Simulation summary

Crystal	Method	Result
elementary step TiCl₂(ads) + H(ads) → TiCl(ads) + HCl(ads) on C54-TiSi₂(111) with Si termination	rev-vdW-DF2	d(Ti–Cl) at the transition state for the bond being cleaved 3.72 Å; r(Cl···H) of the newly forming bond in the transition structure 1.55 Å; ν‡ (magnitude of the imaginary frequency, fixed slab) 451 cm-1; q_ads(TS), net Bader charge 0.32 e; zero-point energy contribution to the forward activation barrier -0.09 eV
the reaction Ti(N(CH3)2)Cl2* → Ti(N(CH3)2)Cl* + Cl* on N/Ti-terminated TiN(100)	rev-vdW-DF2	d(Ti–Cl) at the transition state for the bond being cleaved 3.58 Å; ν‡ (magnitude of the imaginary frequency, fixed slab) 57 cm-1; q_ads(TS), net Bader charge -0.65 e; zero-point energy contribution to the forward activation barrier -0.03 eV
surface reaction Al(C₂H₅)₃* + TiCl₄* → Al(C₂H₅)₃Cl* + TiCl₃* on the Al-terminated γ-TiAl(110) surface	rev-vdW-DF2	d(Ti–Cl) at the transition state for the bond being cleaved 3.93 Å; r(Al···Cl) of the newly forming bond in the transition structure 2.80 Å; ν‡ (magnitude of the imaginary frequency, fixed slab) 56 cm-1; q_ads(TS), net Bader charge -2.05 e; zero-point energy contribution to the forward activation barrier 0.01 eV
the reaction Ti(N(CH3)2)2Cl* → Ti(N(CH3)2)2* + Cl* on Al-terminated Al3Ti(110)	rev-vdW-DF2	d(Ti–Cl) at the transition state for the bond being cleaved 3.39 Å; ν‡ (magnitude of the imaginary frequency, fixed slab) 46 cm-1; q_ads(TS), net Bader charge -1.31 e; zero-point energy contribution to the forward activation barrier -0.03 eV